First-principles data

According to r2SCAN+U, potassium chromium fluoride (KCrF4) in P4/mmm has a mass density of 3.02 g/cm3 and a signed distance to the hull of all other phases (positive above) of 44 meV atom⁻¹.

According to r2SCAN, NaGdSiSe4 in Pnma has a mass density of 4.47 g/cm3, a signed distance to the hull of all other phases (positive above) of 44 meV atom⁻¹ and a cohesive energy of 4.14 eV atom⁻¹.